Calculated properties

[LDA] La5SnTe4 [I4/m], (110) surface, 14.4 Å film (remark: doubtful: it includes the strain energy of another functional's geometry): surface energy = 0.71 J/m2
[GGA-PBEsol] Ga2PSb [C2/m], (010) surface, 7.3 Å film: mean distance to the nearest neighbour = 2.526 Å, distance between the film's outermost nuclei = 5.602 Å, shortest distance between two atoms = 2.403 Å